Simulation summary

r2SCAN predicts that Sn17Ge2 (No. 1) (without spin polarization) has a volume of 35.7 Å3/atom.